Calculated properties

crystal, case, method, remark, energy of the transition state relative to the neutral passivated site alone and H2 in the gas [eV]
"Si dangling bond back-bonded to one Ge, one O and one Si near the interface of HfO2/SiO2 on Si0.75Ge0.25(001) pseudomorphically strained to Si", "0.6 Å into the Si0.75Ge0.25 from interface 1, the upper (001) face of Si0.75Ge0.25 against SiO2, total charge 0, reaction: Si-H + H′2 → Si-H′ + HH′", RPBE, "one path at one site in one model; more than one step, with one saddle converged; the same calculation in HSE06 missed its lab check", 2.58